First-principles data

r2SCAN with independent particles and r2SCANh's gap, at long wavelengths gives ZnMoN2 [P6_3mc] (gap: own, wavelength: 589, thickness: 500) a long-wavelength refractive index (IPA) of 3.423 and a long-wavelength birefringence in the independent-particle approximation of 0.390.